Simulation summary

| Formula | System | Method | Remark | Infrared intensity (per cell, field normal to the surface) [km/mol] |
|---|---|---|---|---|
| α-cristobalite SiO2(101) surface with 4.9 single silanol groups per nm² | band of the bend of OH bonded to Si (mixed with the Si-O stretch of OH bonded to Si; motion of the slab's own bonds; the lower in wavenumber of 2 such; 2 modes per cell) at the reacting site before the step O-Hf(C5H5)(OH)2* + H2O → O-Hf(OH)3* + CpH (earlier: HfCp(NMe2)3 binds at O-H and loses NMe2 as HNMe2, then H2O replaces the grafted group's NMe2 with OH, releasing HNMe2 (twice)), 1.6 nm² surface cell | r²SCAN+rVV10 | not checked against measurements | 5.3 |